Calculated properties

[LAK ΔSCF on r2SCAN geometries] low-density amorphous structure of InGaZnO₄ at 5.53 grams per cubic centimetre, Ga atom (neighbours O at 1.83, 1.83 and 1.86 Å; H at 1.67 Å; nearest metal In at 3.03 Å; 1.67 Å from the defect) at an O vacancy holding two H (charge +2; as one H on metal and a hydroxyl; the missing O was bonded to 2 In, 1 Ga and 1 Zn; nearest metals Ga at 1.7 Å, Zn at 2.0 Å, In at 2.6 Å, In at 2.9 Å and Ga at 3.1 Å) (remark: not checked against measurements; a learned potential made the glass; without the cell's charged background, about 0.2 eV higher per unit of positive charge): core-electron binding energy shift ΔCEBE of Ga 2p from the Ga mean in the defect-free film = 0.56 eV
[r2SCAN ΔSCF] amorphous phase of In-Ga-Zn-O with 2:1:2 cation stoichiometry, Ga atom (neighbours O at 1.88, 1.88 and 1.90 Å; H at 1.57 Å; nearest metal In at 2.98 Å; 1.57 Å from the defect) at an O vacancy holding one H (charge +1; as H on metal; the missing O was bonded to 3 In and 1 Ga; nearest metals Ga at 1.8 Å, In at 2.4 Å, In at 2.5 Å, In at 2.5 Å and Ga at 3.6 Å) (remark: not checked against measurements; a learned potential made the glass; without the cell's charged background, about 0.2 eV higher per unit of positive charge): core-electron binding energy shift ΔCEBE of Ga 2p from the Ga mean in the defect-free film = 0.33 eV
[HSE06 ΔSCF on r2SCAN geometries] a-InGaO (In:Ga = 2:1), Ga atom (neighbours O at 1.86, 1.89, 1.93, 1.94 and 2.30 Å; nearest metal Ga at 3.05 Å), pristine structure from quench run 1 (remark: not checked against measurements; a learned potential made the glass): core-electron binding energy shift ΔCEBE of Ga 2p from the Ga mean in the defect-free film = -0.15 eV
[HSE06 ΔSCF] commensurately strained Al₀.₂₅Ga₀.₇₅N on (0001) GaN, Ga atom (bonded to 4 N at 1.89 to 2.34 Å and 1 H at 1.94 Å; bonded to the added H; 3.4 Å into the Al0.25Ga0.75N from the interface at the Ga face (0001) of GaN) at interstitial H (charge +1; 5.4 Å into the Al0.25Ga0.75N from the interface at the Ga face (0001) of GaN) in a stack (remark: atoms' shifts narrowly missed their lab check; one small model of the interface; the alloy is an ordered stand-in; includes this model's interface dipole): Ga 2p binding energy shift referenced to the average in the interior of defect-free GaN = 1.25 eV
[LAK ΔSCF on r2SCAN geometries] amorphous In-Ga-Zn oxide (In:Ga:Zn = 1:3:2), Ga atom (neighbours O at 1.83, 1.84, 1.88 and 1.88 Å; nearest metal Zn at 2.85 Å), defect-free, quenched sample 1 (remark: not checked against measurements; a learned potential made the glass): core-electron binding energy shift ΔCEBE of Ga 2p from the Ga mean in the defect-free film = 0.14 eV
[HSE06 ΔSCF on r2SCAN geometries] non-crystalline Ga₂O₃, Ga atom (neighbours O at 1.84, 1.92, 1.97 and 2.02 Å; H at 1.71 Å; nearest metal Ga at 2.87 Å; 1.7 Å from the defect) at an O vacancy holding one H (charge +1; as H on metal; the missing O was bonded to 3 Ga; nearest metals Ga at 1.7 Å, Ga at 1.9 Å, Ga at 2.5 Å, Ga at 3.1 Å and Ga at 3.5 Å) (remark: not checked against measurements; a learned potential made the glass; without the cell's charged background, about 0.2 eV higher per unit of positive charge): core-electron binding energy shift ΔCEBE of Ga 2p from the Ga mean in the defect-free film = 0.57 eV
[r2SCAN ΔSCF] amorphous In-Ga-Zn oxide (In:Ga:Zn = 4:2:3), Ga atom (with a share of the trapped electrons; neighbours O at 1.88, 1.89 and 1.95 Å; nearest metal Ga at 2.77 Å; 1.53 Å from the defect) at an O vacancy (charge 0; the missing O was bonded to 2 In and 2 Ga; nearest metals Ga at 1.5 Å, Ga at 1.9 Å, In at 2.4 Å, In at 2.5 Å and Zn at 3.5 Å) (remark: not checked against measurements; a learned potential made the glass; it may ionize in a larger cell): core-electron binding energy shift ΔCEBE of Ga 2p from the Ga mean in the defect-free film = -0.57 eV
[HSE06 ΔSCF on r2SCAN geometries] amorphous In-Ga-Zn oxide (In:Ga:Zn = 1:3:6), Ga atom (with a share of the trapped electrons; neighbours O at 1.88, 1.88 and 1.91 Å; nearest metal Ga at 2.53 Å; 1.62 Å from the defect) at an O vacancy (charge 0; the missing O was bonded to 1 In, 2 Ga and 1 Zn; nearest metals Ga at 1.6 Å, Ga at 1.7 Å, Zn at 1.8 Å, In at 2.8 Å and Ga at 3.2 Å) (remark: not checked against measurements; a learned potential made the glass): core-electron binding energy shift ΔCEBE of Ga 2p from the Ga mean in the defect-free film = 0.14 eV
[PBEsol ΔSCF on r2SCAN geometries] hexagonal gallium(III) nitride, interstitial hydrogen (Hᵢ), charge -1, atom: Ga with 1 H at 1.82 Å and 4 N at 1.97 to 2.03 Å, 1.8 Å from the defect (remark: such values missed their lab check, which had only other elements): Ga 2p core-level shift (CLS) referenced to the ideal bulk crystal = -0.72 eV
[r2SCAN ΔSCF on HSE06 geometries] amorphous HfO2 on amorphous InGaZn4O7, Ga atom (bonded to 4 O at 1.79 to 1.94 Å; 5.2 Å into the amorphous InGaZn4O7 from the interface) in a stack (remark: atoms' shifts narrowly missed their lab check; one small model of the interface): Ga 2p core-level shift with respect to the mean binding energy in the a-InGaZn₄O₇ interior = 0.16 eV
[r2SCAN ΔSCF] a-InGaO (In:Ga = 1:5), Ga atom (neighbours O at 1.91, 1.92, 2.02, 2.09 and 2.25 Å; H at 1.66 Å; nearest metal Ga at 3.02 Å; 1.66 Å from the defect) at interstitial H (charge -1; as H on metal; nearest metals Ga at 1.7 Å, In at 2.3 Å, Ga at 2.5 Å, In at 2.8 Å and In at 3.1 Å) (remark: not checked against measurements; a learned potential made the glass; usually not the lowest form at this charge; without the cell's charged background, about 0.2 eV higher per unit of positive charge): core-electron binding energy shift ΔCEBE of Ga 2p from the Ga mean in the defect-free film = -0.58 eV
[r2SCAN ΔSCF] amorphous phase of In-Ga-Zn-O with 2:1:1 cation stoichiometry, Ga atom (neighbours O at 1.83, 1.84, 1.89, 2.02 and 2.25 Å; nearest metal Zn at 2.96 Å), pristine structure from quench run 6 (remark: not checked against measurements; a learned potential made the glass): core-electron binding energy shift ΔCEBE of Ga 2p from the Ga mean in the defect-free film = -0.25 eV
[HSE06 ΔSCF on r2SCAN geometries] amorphous Ga-Zn oxide (Ga:Zn = 2:1), Ga atom (with a share of the trapped electrons; neighbours O at 1.86, 1.91, 2.05 and 2.08 Å; nearest metal Zn at 2.35 Å; 1.82 Å from the defect) at an O vacancy (charge 0; the missing O was bonded to 1 Ga and 2 Zn; nearest metals Zn at 1.3 Å, Ga at 1.8 Å, Zn at 2.8 Å, Ga at 3.0 Å and Zn at 3.1 Å) (remark: not checked against measurements; a learned potential made the glass; includes a lasting rearrangement of the glass): core-electron binding energy shift ΔCEBE of Ga 2p from the Ga mean in the defect-free film = -1.46 eV
[LAK ΔSCF on r2SCAN geometries] a-GaZnO (Ga:Zn = 5:1), Ga atom (neighbours O at 1.79, 1.87, 1.87, 2.03 and 2.22 Å; nearest metal Ga at 3.11 Å), pristine structure from quench run 1 (remark: not checked against measurements; a learned potential made the glass): core-electron binding energy shift ΔCEBE of Ga 2p from the Ga mean in the defect-free film = -0.41 eV
[r2SCAN ΔSCF] a-GaZnO (Ga:Zn = 1:5), Ga atom (neighbours O at 1.83, 1.83 and 1.87 Å; H at 1.61 Å; nearest metal Zn at 2.89 Å; 1.61 Å from the defect) at interstitial H (charge -1; as H on metal; nearest metals Ga at 1.6 Å, Zn at 2.0 Å, Zn at 2.8 Å, Zn at 2.9 Å and Zn at 3.1 Å) (remark: not checked against measurements; a learned potential made the glass; usually not the lowest form at this charge; includes a lasting rearrangement of the glass; without the cell's charged background, about 0.2 eV higher per unit of positive charge): core-electron binding energy shift ΔCEBE of Ga 2p from the Ga mean in the defect-free film = -0.29 eV
[PBEsol ΔSCF on r2SCAN geometries] zincblende gallium(III) arsenide, vacancy–carbon defect pair (V_As–C_As), charge 0, atom: Ga with 1 C at 1.98 Å and 2 As at 2.46 Å, 2.0 Å from the defect (remark: such values missed their lab check, which had only other elements; one k-point can split like atoms by about 0.3 eV): Ga 2p core-level shift (CLS) referenced to the ideal bulk crystal = 0.37 eV